DFT results

tetragonal PbZrS$_2$F$_2$ (P4mm, no. 99), nanosheet, 3-layer slab by PBE+D3(BJ) -> mean nearest-neighbour distance 2.440 angstrom, thickness t measured between outermost atomic centres 20.16 angstrom, mean spacing of neighbouring layers 7.641 angstrom
tetragonal ordered Sn$_{0.5}$Ge$_{0.5}$O$_2$ (100) surface (P$\bar{4}$2$_1$m, no. 113), 4.7 Å thick film by GGA-PBE -> mean nearest-neighbour distance 1.811 angstrom, film thickness measured between the outermost atomic centers 4.258 angstrom, smallest interatomic separation 1.766 angstrom
trigonal Mg$_2$Pb (10$\bar{1}$0) surface (P$\bar{3}$m1, no. 164), 11.7 Å thick film by r²SCAN -> mean nearest-neighbour distance 3.043 angstrom, film thickness measured between the outermost atomic centers 9.422 angstrom, smallest interatomic separation 3.012 angstrom
ordered TiSi$_{0.5}$Ge$_{0.5}$, (010) surface slab, film thickness ~7 Å, plane indexed on the ordered lattice, Pb replacing the outermost Ge atoms by GGA-PBEsol -> mean nearest-neighbour distance 2.619 angstrom, thickness t measured between outermost atomic centres 6.448 angstrom, distance from a substituted site to the nearest host atom in the film 2.983 angstrom
WZ InP (11$\bar{2}$0) surface, 4.2 Å thick film by r²SCAN -> mean nearest-neighbour distance 2.484 angstrom, film thickness measured between the outermost atomic centers 2.489 angstrom, smallest interatomic separation 2.484 angstrom
Al3Sb2As (P3m1), (11-20) surface, 4.3 Å film by GGA-PBE -> mean nearest-neighbour distance 2.536 angstrom, film thickness measured between the outermost atomic centers 2.895 angstrom, smallest interatomic separation 2.422 angstrom
Pd, (001) film, about 10 Å thick, with Pt for the outermost Pd by GGA-PBE -> mean nearest-neighbour distance 2.762 angstrom, thickness t measured between outermost atomic centres 7.782 angstrom, distance from a substituted site to the nearest host atom in the film 2.756 angstrom
Sc, (111) surface slab, ~8 Å thick, outermost Sc replaced by Ti by r²SCAN -> mean nearest-neighbour distance 3.113 angstrom, thickness t measured between outermost atomic centres 4.934 angstrom, distance from a substituted site to the nearest host atom in the film 3.113 angstrom
Cr2GaC MAX phase (P63/mmc), (10-10) surface, 4.9 Å film by GGA-PBEsol -> mean nearest-neighbour distance 2.103 angstrom, film thickness measured between the outermost atomic centers 6.668 angstrom, smallest interatomic separation 1.933 angstrom
orthorhombic HfZrC (100) surface (Pmn2$_1$, no. 31), 10.0 Å thick film by DFT-LDA -> mean nearest-neighbour distance 2.186 angstrom, film thickness measured between the outermost atomic centers 8.197 angstrom, smallest interatomic separation 2.104 angstrom
orthorhombic ZnSiN2 (Pna21), (100) surface, 13.1 Å film by GGA-PBEsol -> mean nearest-neighbour distance 1.775 angstrom, film thickness measured between the outermost atomic centers 11.61 angstrom, smallest interatomic separation 1.645 angstrom
orthorhombic GaAl$_2$ (001) surface (Immm, no. 71), 8.7 Å thick film by GGA-PBE -> mean nearest-neighbour distance 2.788 angstrom, film thickness measured between the outermost atomic centers 6.838 angstrom, smallest interatomic separation 2.786 angstrom
dhcp Au (0001) surface, 7.2 Å thick film by GGA-PBEsol -> mean nearest-neighbour distance 2.868 angstrom, film thickness measured between the outermost atomic centers 4.816 angstrom, smallest interatomic separation 2.868 angstrom
zinc-blende GaP (110) surface, 5.8 Å thick film by GGA-PBE -> mean nearest-neighbour distance 2.364 angstrom, film thickness measured between the outermost atomic centers 4.315 angstrom, smallest interatomic separation 2.348 angstrom
tetragonal EuCo$_2$Si$_2$ (101) surface (I4/mmm, no. 139), 3.6 Å thick film by GGA-PBE -> mean nearest-neighbour distance 2.353 angstrom, film thickness measured between the outermost atomic centers 2.959 angstrom, smallest interatomic separation 2.166 angstrom
MoP (P-6m2), (11-20) surface, 6.5 Å film by GGA-PBE -> mean nearest-neighbour distance 2.414 angstrom, film thickness measured between the outermost atomic centers 5.122 angstrom, smallest interatomic separation 2.379 angstrom
trigonal Si$_2$CGe (11$\bar{2}$0) surface (P3m1, no. 156), 10.3 Å thick film by GGA-PBEsol -> mean nearest-neighbour distance 2.016 angstrom, film thickness measured between the outermost atomic centers 10.29 angstrom, smallest interatomic separation 1.828 angstrom
rhombohedral NaLaOSe (11$\bar{2}$0) surface (R3m, no. 160), 16.0 Å thick film by GGA-PBE -> mean nearest-neighbour distance 2.473 angstrom, film thickness measured between the outermost atomic centers 15.82 angstrom, smallest interatomic separation 2.147 angstrom
rhombohedral B$_2$NP (11$\bar{2}$0) surface (R3m, no. 160), 10.2 Å thick film by GGA-PBE -> mean nearest-neighbour distance 1.645 angstrom, film thickness measured between the outermost atomic centers 9.562 angstrom, smallest interatomic separation 1.485 angstrom
rhombohedral TiCrC$_2$ (11$\bar{2}$0) surface (R$\bar{3}$m, no. 166), 4.4 Å thick film by GGA-PBEsol (remark: doubtful) -> mean nearest-neighbour distance 1.968 angstrom, film thickness measured between the outermost atomic centers 3.041 angstrom, smallest interatomic separation 1.908 angstrom
orthorhombic ordered Ta$_{0.25}$Nb$_{0.75}$O$_2$ (010) surface (Cmmm, no. 65), 7.0 Å thick film by GGA-PBE -> mean nearest-neighbour distance 1.949 angstrom, film thickness measured between the outermost atomic centers 6.556 angstrom, smallest interatomic separation 1.877 angstrom
monoclinic ordered Ge$_{0.5}$Si$_{0.5}$O$_2$ (001) surface (P2$_1$, no. 4), 14.1 Å thick film by GGA-PBEsol -> mean nearest-neighbour distance 1.647 angstrom, film thickness measured between the outermost atomic centers 13.60 angstrom, smallest interatomic separation 1.619 angstrom
orthorhombic TaNbO$_5$ (100) surface (Pmn2$_1$, no. 31), 5.8 Å thick film by GGA-PBEsol -> mean nearest-neighbour distance 1.865 angstrom, film thickness measured between the outermost atomic centers 5.147 angstrom, smallest interatomic separation 1.806 angstrom
SiAs, sheet by GGA-PBE -> mean nearest-neighbour distance 2.378 angstrom, thickness t measured between outermost atomic centres 4.864 angstrom, unit-cell edge length a 3.696 angstrom, cell length b 21.36 angstrom, mean nearest-neighbour (NN) distance of arsenic for a coordination number of 3 2.410 angstrom